amorphous In-Zn oxide (In:Zn = 2:1), O atom (bonded to 1 In and 3 Zn; 2.92 Å from the defect) at an O vacancy holding one H (charge +1; as H on metal; the missing O was bonded to 2 In and 2 Zn; nearest metals In at 2.1 Å, Zn at 2.2 Å, Zn at 2.6 Å, In at 2.6 Å and Zn at 3.3 Å) / LAK on r2SCAN geometries (remark: such values missed their lab check; a learned potential made the glass) / ¹⁷O quadrupolar coupling constant C_Q: -1.61 MHz
gaseous HfBr(NMe2), name: bromo(dimethylamido)hafnium / r2SCAN-D4//ωB97X-D3(BJ) (remark: not checked against measurements; the spin-orbit correction may lower a closed shell slightly too much) / ionisation energy (vertical): 6.71 eV / adiabatic ionization energy: 6.32 eV / vertical electron affinity: 0.56 eV / EA_ad: 0.66 eV
α-Al2O3, substitutional N on the O site paired with a vacant Al site, charge -3, spin 1/2, about C1 symmetry, nucleus: Al with 5 O at 1.85 to 2.00 Å and 1 N at 1.89 Å, 1.89 Å from the atom with the most spin / PBEsol on HSE06 geometries (remark: the isotropic part lacks core polarization) / isotropic hyperfine parameter a for ²⁷Al: -27.0 MHz / axial part b of the aluminum-27 hyperfine interaction (A∥ = A_iso + 2b): 0.72 MHz
gas-phase reaction SnMe3(OMe) → SnMe3 + OMe / ωB97M-V//PBE0-D3(BJ) (remark: not checked against measurements) / enthalpy of bond dissociation at 298 K: 337.1 kJ mol⁻¹ / ΔG (298 K, 1 bar): 290 kJ mol⁻¹ / ΔG (500 K, 1 bar): 256 kJ mol⁻¹ / ΔG (700 K, 1 bar): 223 kJ mol⁻¹
aqueous half-reaction [CoCl(H2O)5]²⁺ + e⁻ ⇌ [CoCl(H2O)5]⁺ / PBE0-D3(BJ)/SMD//B3LYP-D4 with 12 explicit outer waters (remark: the method's mean absolute error on like measurements is 0.19 V) / E⁰ vs. standard hydrogen electrode: 2.09 V
gas-phase reaction Al(CH3)BrCl → AlBr + CH3Cl / PBE0-D3(BJ) / magnitude of the imaginary frequency at the transition state: 766 cm^-1 / Al-Cl bond length in the transition state (breaking bond): 2.302 Å / Al-C bond length in the transition state (breaking bond): 2.713 Å / carbon-chlorine distance in the activated complex (bond being formed): 2.255 Å
elementary step SiClI3* + * → SiI3* + Cl* on NbSi2(10-12) with Si termination / harmonic transition-state theory on r2SCAN+rVV10//rev-vdW-DF2 (remark: the same calculation in rev-vdW-DF2 missed its lab check on barriers; the path may rise further; only an estimate, as no saddle converged) / base-10 logarithm of the forward reaction rate constant in s⁻¹ at 200 °C: 10.7 / base-10 logarithm of the forward reaction rate constant in s⁻¹ at 300 °C: 11.1 / base-10 logarithm of the forward reaction rate constant in s⁻¹ at 400 °C: 11.3 / common logarithm of the rate constant of the back reaction in s⁻¹ per site, at 300 °C and unit coverages: -1.5 / log₁₀ of the surface reaction probability per collision from the gas phase at 300 °C: -0.2
an isolated pair of neutral Cs and Au atoms, lowest electronic state found, positive if the Au end is positive / scalar-relativistic r2SCAN / dipole moment at a separation of 0.4 Å: -2.44 D / dipole moment at a separation of 0.45 Å: -3.23 D / dipole moment at a separation of 0.5 Å: -0.81 D / dipole moment at a separation of 0.6 Å: -2.48 D / dipole moment at a separation of 0.7 Å: -2.15 D / dipole moment at a separation of 0.8 Å: 1.35 D